At the r²SCAN level, monoclinic GdSbO$_{4}$ (P2$_{1}$/c) shows a V/N of 12.8 Å3/atom. At the r²SCAN level, orthorhombic Ti$_{5}$Si$_{2}$Te$_{2}$ (Cmce) shows a hyperbolic bandwidth of 0.00 eV and an average interband ε₂ between 800 and 2500 nm of 42. At the r²SCAN level, tetragonal AuCuZr (I4mm) shows an average Bader charge of Zr of 1.59 e, an average Bader charge of Cu of -0.40 e and an average Bader charge of Au of -1.19 e. At the r²SCAN level, Au4ZnAl2 (Pbam) shows an Au 5d PDOS per atom integrated over occupied states of 9.7, an occupied Au 5d band center relative to the Fermi level of -5.28 eV, a Zn 3d PDOS per atom integrated over occupied states of 10, an occupied Zn 3d band center relative to the Fermi level of -7.82 eV, an Al 3p PDOS per atom integrated over occupied states of 2.4 and an occupied Al 3p band center relative to the Fermi level of -3.99 eV. At the r2SCAN+U level, Pu2HCl8 (P-1) shows a magnetic moment at the Pu site of 4.33 μ_B. According to r2SCAN+rVV10, monoclinic U$_{2}$CrTl$_{3}$S$_{6}$ (C2/m) has a magnetic moment at the Cr site of 3.45 μ_B and a magnetic moment at the U site of 2.21 μ_B. According to r²SCAN, thortveitite (Sc$_{2}$Si$_{2}$O$_{7}$) (C2/m) has a C$_{46}$ of 15.0 GPa. According to r2SCAN+rVV10, monoclinic MoNb$_{2}$Te$_{6}$ (C2/m) has a solar absorptivity of the opaque material of 60 %, a fraction of daylight transmitted by a 10-nm-thick film of 30 %, a hyperbolic bandwidth of 0.00 eV and an average interband ε₂ between 800 and 2500 nm of 12. At the r2SCAN with spin–orbit coupling level, tetragonal LuOAt (P4/nmm) shows a spin splitting ΔE$_{VB}$ of 0.00 meV, a coefficient α of the SOC-induced valence-band spin splitting of 0.00 eV Å, a conduction-band spin splitting of 0.00 meV and a conduction-band spin-splitting constant α of 0.00 eV Å. According to r²SCAN, hexagonal In$_{3}$RhCa$_{2}$ (P6$_{3}$/mmc) has a minimum Rh–In interatomic distance of 2.84 Å and a minimum Ca–In interatomic distance of 3.29 Å. At the r²SCAN level, AgCuS2 (Pmmm) shows an ε″ (interband, 3 eV) of 2.8 and an ε″ (interband, 5 eV) of 6.0. At the r2SCAN+rVV10 shifted to the HSE06 gap level, tetragonal C$_{2}$H$_{3}$InO$_{5}$ (I-42d) shows a direct optical absorption onset E$_{onset}$ at 1 μm⁻¹ of 6.47 eV, a calculated E$_{onset}$ − E$_{g}$ of 0.17 eV, a direct optical absorption onset E$_{onset}$ at 10 μm⁻¹ of 6.77 eV, a direct absorption coefficient at 589 nm of 0.00 per μm and a η$_{max}$ of an ideal 0.5 μm thick solar cell (direct transitions only) of 0.0 %.